CuAu-I ordered InGaAs2, complex of a substitutional beryllium impurity at the gallium site and an arsenic monovacancy, In and Ga in alternate (001) planes (the real alloy is mostly random), charge +2, atom: As with 1 Be at 2.21 Å, 1 Ga at 2.48 Å and 2 In at 2.62 Å, 2.2 Å from the defect; DFT-r2SCAN; Bader charge of As (ground state) -1.05 e; change in the Bader charge of As (from the perfect crystal) -0.36 e